Computed values

Compound	Symmetry	Method	Result
Cs3Tl2MgBr9	P-3m1	r2SCAN+rVV10	unscreened plasma frequency 0.47 eV; r.m.s. Fermi speed 3.20 ×10⁵ m/s; ρλ 755 ×10⁻¹⁶ Ω m²; lowest plasma frequency ω_p 0.18 eV; largest principal plasma frequency 0.55 eV; product of resistivity and electron mean free path along the most favourable axis 538 ×10⁻¹⁶ Ω m²
MgZr6Bi2	P-62m	r²SCAN	unscreened plasma frequency 2.41 eV; r.m.s. Fermi speed 2.91 ×10⁵ m/s; ρλ 25.7 ×10⁻¹⁶ Ω m²; lowest plasma frequency ω_p 1.81 eV; largest principal plasma frequency 3.29 eV; product of resistivity and electron mean free path along the most favourable axis 14.0 ×10⁻¹⁶ Ω m²
SrNi₄Sn₂	I4/mcm, tetragonal	r²SCAN	unscreened plasma frequency 3.36 eV; r.m.s. Fermi speed 3.32 ×10⁵ m/s; ρλ 15.4 ×10⁻¹⁶ Ω m²; lowest plasma frequency ω_p 3.12 eV; largest principal plasma frequency 3.79 eV; product of resistivity and electron mean free path along the most favourable axis 11.0 ×10⁻¹⁶ Ω m²
La₃ZnSn	C2/m, monoclinic	r²SCAN	unscreened plasma frequency 2.15 eV; r.m.s. Fermi speed 2.76 ×10⁵ m/s; ρλ 31.0 ×10⁻¹⁶ Ω m²; lowest plasma frequency ω_p 1.87 eV; largest principal plasma frequency 2.42 eV; product of resistivity and electron mean free path along the most favourable axis 24.6 ×10⁻¹⁶ Ω m²
BaPtSn₂	R3̄m, rhombohedral	r²SCAN	unscreened plasma frequency 4.24 eV; r.m.s. Fermi speed 7.49 ×10⁵ m/s; ρλ 20.9 ×10⁻¹⁶ Ω m²; lowest plasma frequency ω_p 2.98 eV; largest principal plasma frequency 4.75 eV; product of resistivity and electron mean free path along the most favourable axis 16.9 ×10⁻¹⁶ Ω m²
Mo2Rh9Ir	P-1	r²SCAN	unscreened plasma frequency 4.37 eV; r.m.s. Fermi speed 3.30 ×10⁵ m/s; ρλ 9.38 ×10⁻¹⁶ Ω m²; lowest plasma frequency ω_p 3.88 eV; largest principal plasma frequency 4.98 eV; product of resistivity and electron mean free path along the most favourable axis 7.37 ×10⁻¹⁶ Ω m²
TiVInC	P-3m1	r²SCAN	unscreened plasma frequency 2.59 eV; r.m.s. Fermi speed 2.56 ×10⁵ m/s; ρλ 22.0 ×10⁻¹⁶ Ω m²; lowest plasma frequency ω_p 1.62 eV; largest principal plasma frequency 2.96 eV; product of resistivity and electron mean free path along the most favourable axis 16.3 ×10⁻¹⁶ Ω m²
ZrRhPtIn	F4̄3m, cubic	r²SCAN	unscreened plasma frequency 4.79 eV; r.m.s. Fermi speed 5.28 ×10⁵ m/s; ρλ 11.6 ×10⁻¹⁶ Ω m²
V₃Zn₂N	P4₁32, cubic	r²SCAN	unscreened plasma frequency 1.41 eV; r.m.s. Fermi speed 1.76 ×10⁵ m/s; ρλ 46.1 ×10⁻¹⁶ Ω m²
MnNi6Ir2	P-1	r²SCAN	unscreened plasma frequency 3.39 eV; r.m.s. Fermi speed 2.28 ×10⁵ m/s; ρλ 12.0 ×10⁻¹⁶ Ω m²; lowest plasma frequency ω_p 2.75 eV; largest principal plasma frequency 4.02 eV; product of resistivity and electron mean free path along the most favourable axis 9.92 ×10⁻¹⁶ Ω m²
Nb₄Mn₃Ru	Pmmm, orthorhombic	r²SCAN	unscreened plasma frequency 4.73 eV; r.m.s. Fermi speed 5.97 ×10⁵ m/s; ρλ 13.4 ×10⁻¹⁶ Ω m²; lowest plasma frequency ω_p 4.09 eV; largest principal plasma frequency 5.04 eV; product of resistivity and electron mean free path along the most favourable axis 11.8 ×10⁻¹⁶ Ω m²
V₂MnFe	P4/mmm, tetragonal	r²SCAN	unscreened plasma frequency 4.78 eV; r.m.s. Fermi speed 5.50 ×10⁵ m/s; ρλ 12.6 ×10⁻¹⁶ Ω m²; lowest plasma frequency ω_p 4.75 eV; largest principal plasma frequency 4.80 eV; product of resistivity and electron mean free path along the most favourable axis 12.4 ×10⁻¹⁶ Ω m²
CaPdBi2	Cmcm	r2SCAN+rVV10	unscreened plasma frequency 4.27 eV; r.m.s. Fermi speed 6.31 ×10⁵ m/s; ρλ 18.3 ×10⁻¹⁶ Ω m²; lowest plasma frequency ω_p 3.16 eV; largest principal plasma frequency 5.65 eV; product of resistivity and electron mean free path along the most favourable axis 11.0 ×10⁻¹⁶ Ω m²
Mg₂Co₃Ni	R3̄m, rhombohedral	r²SCAN	unscreened plasma frequency 5.95 eV; r.m.s. Fermi speed 5.00 ×10⁵ m/s; ρλ 8.76 ×10⁻¹⁶ Ω m²; lowest plasma frequency ω_p 5.52 eV; largest principal plasma frequency 6.15 eV; product of resistivity and electron mean free path along the most favourable axis 8.17 ×10⁻¹⁶ Ω m²
MgTiIrIn	P4mm	r²SCAN	unscreened plasma frequency 1.76 eV; r.m.s. Fermi speed 4.14 ×10⁵ m/s; ρλ 70.9 ×10⁻¹⁶ Ω m²; lowest plasma frequency ω_p 1.43 eV; largest principal plasma frequency 2.27 eV; product of resistivity and electron mean free path along the most favourable axis 44.8 ×10⁻¹⁶ Ω m²
BaPd₂Ag	R3̄m, rhombohedral	r²SCAN	unscreened plasma frequency 5.14 eV; r.m.s. Fermi speed 8.85 ×10⁵ m/s; ρλ 16.5 ×10⁻¹⁶ Ω m²; lowest plasma frequency ω_p 2.63 eV; largest principal plasma frequency 6.02 eV; product of resistivity and electron mean free path along the most favourable axis 12.2 ×10⁻¹⁶ Ω m²